First-principles data

crystal, case, functional, remark, harmonic wavenumber of the highest localised defect vibration (host immobilised) [cm^-1], q_Bader of that F [e]
F_O defect in a-In-Ga-Zn-O with a cation ratio of In:Ga:Zn = 4:1:1, "charge +1, as a fluoride ion, with F bonded to In at 2.21 Å, In at 2.22 Å, In at 2.63 Å", r2SCAN, a learned potential made the glass, 349, -0.80
F_O defect in a-In-Ga-Zn-O with a cation ratio of In:Ga:Zn = 3:1:1, "charge +1, as a fluoride ion, with F bonded to In at 2.09 Å, In at 2.18 Å", r2SCAN, a learned potential made the glass; it settled at another place or with other bonds, 438, -0.79